Calculated properties

Task: estimate the PBEsol result for HfZrMoGa [No. 99] (remark: without LO-TO splitting).
Answer: top zone-centre optical mode 223 cm⁻¹

Q: What does PBEsol give for TiCu3In4 [No. 123] (remark: without LO-TO splitting)?
A: The top zone-centre optical mode is 230 cm⁻¹.

Q: What does BEEF-vdW give for PbSn4Te5 [No. 166] (remark: without LO-TO splitting)?
A: The top zone-centre optical mode is 123 cm⁻¹.

Task: estimate the PET-OMat-S (machine-learned potential) result for MnPt2 [Immm] (on the lattice of VPt2) (remark: without LO-TO splitting).
Answer: top zone-centre optical mode 210 cm⁻¹